Calculated properties

With r²SCAN+rVV10, we obtain for VMg$_{2}$BiO$_{6}$ (Cmcm) an E$_{ST}$ (hole) of 0.42 eV and a self-trapped hole level depth of 1.98 eV.

Calculations on H$_{8}$Si$_{9}$C$_{4}$O$_{15}$F$_{6}$ (P1) with r²SCAN+rVV10 (remark: no self-trapped carrier was found) yield an E$_{ST}$ (hole) of 0.00 eV.

With r²SCAN, we obtain for Li2MoO4 (R-3) an E$_{ST}$ (hole) of 0.67 eV and a self-trapped hole level depth of 1.72 eV.

With r²SCAN, we obtain for Li$_{31}$CuC$_{16}$N$_{32}$ (I$\bar{4}$2m) an E$_{ST}$ (hole) of 0.66 eV and a self-trapped hole level depth of 1.33 eV.